{"formula": "cubic GaAs", "case": "Ga-Zn pair (Ga_{As}–Zn_{Ga}), charge 0, spin 1/2, about Cs symmetry, nucleus: As with 4 Ga at 2.45 to 2.46 Å, 8.03 Å from the atom with the most spin, mean of 2 alike", "xc": "DD-PBE0 on HSE06 geometries", "remark": "probably depends on the cell's size; rough, as it's sensitive to the k-mesh", "quadrupole coupling constant e²qQ/h of ⁷⁵As [MHz]": -8.08}